Ti2Nb2Mo3 (space group C2/m) by DFT (r2SCAN) -> resistivity times mean free path along worst axis 11.2 ×10⁻¹⁶ Ω m²
Sc2Al3Ge (space group R-3m) by DFT (r2SCAN) -> resistivity times mean free path along worst axis 28.3 ×10⁻¹⁶ Ω m²
NiPt2Te6 (space group C2/m) by r2SCAN+rVV10 -> resistivity times mean free path along worst axis 39.5 ×10⁻¹⁶ Ω m²
Sc4Au3Sn (space group R-3m) by DFT (r2SCAN) -> resistivity times mean free path along worst axis 20.6 ×10⁻¹⁶ Ω m²
ZrNiZn2 (space group Cmcm) by DFT (r2SCAN) -> resistivity times mean free path along worst axis 13.9 ×10⁻¹⁶ Ω m²
CH3NH3InI3 (space group Pm) by r2SCAN+rVV10 -> resistivity times mean free path along worst axis 95.5 ×10⁻¹⁶ Ω m²
CaGa5 (space group I4/mmm) by DFT (r2SCAN) -> resistivity times mean free path along worst axis 135 ×10⁻¹⁶ Ω m²
BaLaTe2 (space group P6_3/mmc) by r2SCAN+rVV10 -> resistivity times mean free path along worst axis 30.7 ×10⁻¹⁶ Ω m²